Al diffusion along the Σ19 (331)[1-10] symmetric tilt grain boundary in fcc Cu was studied in RPBE (remark: the same calculation in r2SCAN missed its lab check), where its segregation energy from its most stable site in bulk Cu (negative if bound) equals -0.06 eV.